* GaCo4Mn3 [P4/mmm, no. 123]: DFT (r2SCAN) net spin moment 1.51 μ_B/atom
* Bi2PrCs [R-3m, no. 166]: DFT-PBE (remark: 4f moments left out) net spin moment 0.00 μ_B/atom
* TlSbO2 [C2/c, no. 15]: HSE06+D3 net spin moment 0.00 μ_B/atom
* KLiN2O6 [R-3, no. 148]: DFT (r2SCAN) net spin moment 0.00 μ_B/atom
* Cr2VO7 [P-1]: r2SCAN+U (remark: the magnetic order is undecided) net spin moment 0.00 μ_B/atom
* C4N6 [Cmce, no. 64]: r2SCAN+rVV10 net spin moment 0.00 μ_B/atom
* TaMn7O12 [Im-3, no. 204]: DFT (r2SCAN) (remark: the magnetic order is undecided) net spin moment 0.00 μ_B/atom
* SrCaCu [P-62m]: DFT (r2SCAN) net spin moment 0.00 μ_B/atom
* Au3SeBr [R3m, no. 160]: r2SCAN+rVV10 net spin moment 0.00 μ_B/atom
* Pd2GdSi2 [I4/mmm, no. 139]: DFT-PBE net spin moment 0.00 μ_B/atom
* Cr2Mn3S8 [Imm2, no. 44]: DFT (r2SCAN) net spin moment 0.54 μ_B/atom
* Ag3YCl6 [R-3, no. 148]: r2SCAN+rVV10 net spin moment 0.00 μ_B/atom
* ZrMgF6 [P4_2/m, no. 84]: r2SCAN+rVV10 net spin moment 0.00 μ_B/atom
* NbTaTi [Fmm2, no. 42]: DFT (r2SCAN) net spin moment 0.00 μ_B/atom
* K2Al2Sb2O7 [P-3m1]: DFT (r2SCAN) net spin moment 0.00 μ_B/atom
* PdF3 [R-3, no. 148]: hybrid DFT (HSE06) net spin moment 0.25 μ_B/atom [experiment: saturation moment per atom 0.225 μB (LiSbF6 type, 4.2 K, magnetization vs 1/H)]